PtNiVNb [Pmmm] by r2SCAN → avg. Bader vol. (Nb) 13.4 Å3, avg. Bader vol. (V) 10.2 Å3, avg. Bader vol. (Ni) 12.6 Å3, avg. Bader vol. (Pt) 19.8 Å3
C6H6N2O [P21/c] by r²SCAN+rVV10 → avg. Bader vol. (C) 9.2 Å3, avg. Bader vol. (H) 4.7 Å3, avg. Bader vol. (O) 17.6 Å3, avg. Bader vol. (N) 16.3 Å3
ordered Zr0.5Ti1.5Mo [P4/mmm] by r2SCAN → avg. Bader vol. (Zr) 21.8 Å3, avg. Bader vol. (Ti) 12.2 Å3, avg. Bader vol. (Mo) 22.6 Å3
Cu2BaTlCl6 [C2/c] by r²SCAN+U+rVV10 → avg. Bader vol. (Tl) 29.5 Å3, avg. Bader vol. (Ba) 26.1 Å3, avg. Bader vol. (Cu) 17.1 Å3, avg. Bader vol. (Cl) 30.8 Å3
AuBa2S [Pmmn] by r²SCAN+rVV10 → avg. Bader vol. (Ba) 28.5 Å3, avg. Bader vol. (Au) 42.8 Å3, avg. Bader vol. (S) 37.2 Å3
LaFr3F6 [C2/m] by r2SCAN → avg. Bader vol. (Fr) 43.0 Å3, avg. Bader vol. (La) 19.2 Å3, avg. Bader vol. (F) 19.6 Å3
CaLaON [P4/mmm] by r2SCAN → avg. Bader vol. (Ca) 12.8 Å3, avg. Bader vol. (La) 19.2 Å3, avg. Bader vol. (O) 16.9 Å3, avg. Bader vol. (N) 17.6 Å3
Sc3PdN [Cmcm] by r2SCAN → avg. Bader vol. (Sc) 12.1 Å3, avg. Bader vol. (Pd) 31.8 Å3, avg. Bader vol. (N) 15.1 Å3
V2SiO4 [Fd-3m] by r²SCAN+U → avg. Bader vol. (V) 9.3 Å3, avg. Bader vol. (Si) 2.9 Å3, avg. Bader vol. (O) 12.1 Å3
Zr6RhTe2 [P-62m] by r2SCAN → avg. Bader vol. (Zr) 18.1 Å3, avg. Bader vol. (Rh) 26.3 Å3, avg. Bader vol. (Te) 30.4 Å3
Au5Ba8 [C2/m] by r2SCAN → avg. Bader vol. (Ba) 44.1 Å3, avg. Bader vol. (Au) 48.8 Å3
Zn4PdRh [C2/m] by r2SCAN → avg. Bader vol. (Rh) 17.2 Å3, avg. Bader vol. (Pd) 17.2 Å3, avg. Bader vol. (Zn) 12.0 Å3
Mn2ScSi2 [Pbcm] by r2SCAN → avg. Bader vol. (Sc) 10.5 Å3, avg. Bader vol. (Mn) 13.0 Å3, avg. Bader vol. (Si) 17.6 Å3
HoGa6 [P4/nbm] by r2SCAN → avg. Bader vol. (Ho) 17.6 Å3, avg. Bader vol. (Ga) 18.8 Å3
ScY2Cs3S6 [C2/m] by r²SCAN+rVV10 → avg. Bader vol. (Cs) 34.1 Å3, avg. Bader vol. (Y) 14.6 Å3, avg. Bader vol. (Sc) 10.6 Å3, avg. Bader vol. (S) 31.5 Å3
AgCdAsO4 [Fdd2] by r2SCAN → avg. Bader vol. (Ag) 18.9 Å3, avg. Bader vol. (Cd) 14.6 Å3, avg. Bader vol. (As) 7.7 Å3, avg. Bader vol. (O) 13.6 Å3
Ga5Lu3 [Pnma] by r2SCAN → avg. Bader vol. (Lu) 15.8 Å3, avg. Bader vol. (Ga) 21.9 Å3
Al8Ir4V3 [Pm-3m] by r2SCAN → avg. Bader vol. (V) 11.7 Å3, avg. Bader vol. (Ir) 33.1 Å3, avg. Bader vol. (Al) 6.2 Å3
V2PtS6 [C2/m] by r²SCAN+rVV10 → avg. Bader vol. (Pt) 15.4 Å3, avg. Bader vol. (V) 8.8 Å3, avg. Bader vol. (S) 21.5 Å3
PdMg3Y3Ge2 [P-62m] by r2SCAN → avg. Bader vol. (Y) 17.3 Å3, avg. Bader vol. (Mg) 7.4 Å3, avg. Bader vol. (Pd) 46.7 Å3, avg. Bader vol. (Ge) 37.4 Å3
C7H10O5 [P1] by r²SCAN+rVV10 → avg. Bader vol. (C) 6.8 Å3, avg. Bader vol. (H) 5.5 Å3, avg. Bader vol. (O) 15.5 Å3
ZnNi2Ba [R-3m] by r2SCAN → avg. Bader vol. (Ba) 29.1 Å3, avg. Bader vol. (Ni) 17.6 Å3, avg. Bader vol. (Zn) 18.1 Å3
NpNiAg2O6 [R-3] by r²SCAN+U → avg. Bader vol. (Ag) 16.0 Å3, avg. Bader vol. (Ni) 8.3 Å3, avg. Bader vol. (Np) 12.8 Å3, avg. Bader vol. (O) 11.4 Å3
Pu2ClF4 [R-3m] by r²SCAN+U → avg. Bader vol. (Pu) 19.5 Å3, avg. Bader vol. (Cl) 27.2 Å3, avg. Bader vol. (F) 12.4 Å3
ZnAg2BaF6 [P21/c] by r2SCAN → avg. Bader vol. (Ag) 19.5 Å3, avg. Bader vol. (Ba) 24.1 Å3, avg. Bader vol. (Zn) 8.5 Å3, avg. Bader vol. (F) 13.8 Å3
CuPt3Pd2 [C2/c] by r2SCAN → avg. Bader vol. (Pd) 14.2 Å3, avg. Bader vol. (Pt) 16.2 Å3, avg. Bader vol. (Cu) 10.7 Å3
Zn2TlCsCl6 [C2/c] by r²SCAN+rVV10 → avg. Bader vol. (Cs) 39.5 Å3, avg. Bader vol. (Tl) 31.8 Å3, avg. Bader vol. (Zn) 12.8 Å3, avg. Bader vol. (Cl) 34.5 Å3
Al2CoFe [I4/mmm] by r2SCAN → avg. Bader vol. (Fe) 17.6 Å3, avg. Bader vol. (Co) 18.3 Å3, avg. Bader vol. (Al) 5.9 Å3
Tl2B4O5(OH)4·H2O [P-1] by r2SCAN → avg. Bader vol. (Tl) 29.8 Å3, avg. Bader vol. (H) 1.8 Å3, avg. Bader vol. (B) 1.4 Å3, avg. Bader vol. (O) 16.0 Å3
ZrSc4P5 [Immm] by r2SCAN → avg. Bader vol. (Sc) 10.5 Å3, avg. Bader vol. (Zr) 13.5 Å3, avg. Bader vol. (P) 26.2 Å3
PdBaSb [P63/mmc] by r²SCAN+rVV10 → avg. Bader vol. (Ba) 28.0 Å3, avg. Bader vol. (Pd) 26.9 Å3, avg. Bader vol. (Sb) 34.2 Å3
hambergite (Be2BO4H) by r2SCAN → avg. Bader vol. (Be) 1.4 Å3, avg. Bader vol. (H) 1.9 Å3, avg. Bader vol. (B) 1.6 Å3, avg. Bader vol. (O) 14.8 Å3